Simulation summary

Formula, Symmetry, Functional, Remark, Local spin moment on Tb [μB], measured
hcp Tb, P63/mmc, LAK, 4f moments left out, 0.40, "ordered moment 9.5 μB (hcp, for Tb, neutron diffraction)"